Computed values

1. cubic Nb-Mo compound NbMo (Fd-3m, No. 227): HSE06 (remark: without LO-TO splitting) highest phonon wavenumber at q = 0 (without LO–TO splitting) 266 cm-1
2. trigonal Mg2ZnAs2 (magnesium zinc arsenide) (P3m1, No. 156), -0.75% biaxial strain in the (0001) plane: LDA calculated minimum vertical band gap 0.627 eV
3. tetragonal Sr2NbSnO6 (strontium niobium tin oxide) (I4/m, No. 87): HSE06 electronic DOS in a window of about ±0.2 eV centered on the Fermi energy 0.148 states/eV per atom
4. AlB2-type tantalum diboride (P6/mmm, No. 191), +2.4% biaxial strain in the (10-10) plane: HSE06 electronic DOS in a window of about ±0.2 eV centered on the Fermi energy 0.303 states/eV per atom, average v_F 9.777 10⁵ m/s, E(ε) − E(0) 21.46 meV/atom, half-trace of the in-plane stress tensor (compression negative) 15.02 GPa
5. LaAuAs (P63/mmc): HSE06 electronic DOS in a window of about ±0.2 eV centered on the Fermi energy 0.606 states/eV per atom, Hill shear modulus 46.95 GPa, E_VRH 120.1 GPa, C11 177.7 GPa, C12 81.37 GPa, C13 53.66 GPa
6. monoclinic ZrTiSe4 (zirconium titanium selenide) (P2/m, No. 10), +3% biaxial strain in the (100) plane: MVS (remark: doubtful: the gap is so narrow that the bands may be crossed or inverted) calculated band gap 0.13 eV
7. tetragonal LuSi2NbO8 (I-4, No. 82): r2SCAN (remark: without LO-TO splitting) highest phonon wavenumber at q = 0 (without LO–TO splitting) 882 cm-1
8. orthorhombic Mg2CdZnTe4 (magnesium cadmium zinc telluride) (Pmm2, No. 25), +2.25% shear strain between [010] and [100]: HSE06 calculated band gap 2.35 eV
9. tetragonal Rh-Co compound RhCo5 (P4/mmm, No. 123): AM05 total magnetic moment per atom 1.50 Bohr magnetons per atom
10. orthorhombic Mg2Cd3S4Se (Imm2, No. 44), -0.75% biaxial strain in the (001) plane: mBJ calculated band gap 2.91 eV
11. orthorhombic Sr-Au-Zn-Sn compound SrAuZn2Sn (Imm2, No. 44): PET-MAD-S 1.6 (machine-learned potential) Hill shear modulus 23.52 GPa, E_VRH 62.33 GPa, Poisson's ratio (Voigt–Reuss–Hill average) 0.325, longitudinal acoustic velocity (polycrystalline average) 3.389 km s⁻¹, polycrystalline shear wave velocity 1.725 km s⁻¹, elastic Debye temperature θ_D 204.0 K
12. tetragonal W-Mo-Ru compound WMoRu2 (P4/mmm, No. 123): LDA formation energy per atom 0.07 eV per atom